We ran r2SCAN on Cu2ZnSiSeS3 (P1, No. 1) and found that its G is 37 GPa and its elastic modulus is 96 GPa.